[PBEsol] In₂CaSi₂ [P2], germanium-on-silicon substitution (GeSi) (5-fold site), 1 out of 12: mean density of states in a window of roughly ±0.4 eV centred on EF = 0.216 states/eV per atom
[PBEsol] TiTa₂C₃ [P3̄m1], germanium-on-carbon substitution (GeC) (next to 6 Ta), 1 out of 12: substitution energy E_sub = 4.27 eV
[r2SCAN] ZrTiSi2, (100) film, about 8 Å thick (on the ordered crystal's own axes), with Ta for the outermost Ti: WF = 3.86 eV
[r2SCAN+D3(BJ)] indium monotelluride [P6₃/mmc], isolated sheet, 3L: ionization energy = 5.15 eV
[PBE] NbKSe₂ [P6₃/mmc], arsenic-on-selenium substitution (AsSe), (0001)-oriented, in-plane biaxial strain of -2%, 1 of 16 sites doped: substitution energy E_sub = 1.29 eV
[vdW-DF-C09] MgCu2-type V₂Zr, scandium-on-zirconium substitution (Sc(Zr)), 1 out of 8: mean density of states in a window of roughly ±0.4 eV centred on EF = 1.925 states/eV per atom
[BLYP] SnMg₂SiN₄ [Pc], neutral magnesium self-interstitial (Mgᵢ), relative to the pure elements, supercell of 32 atoms (remark: doubtful: it includes the strain energy of another functional's geometry): E_form = 3.72 eV
[PBE] Al₃NiRu₂ [Cmmm], (010) facet, 6.2 Å thick layer: WF = 4.86 eV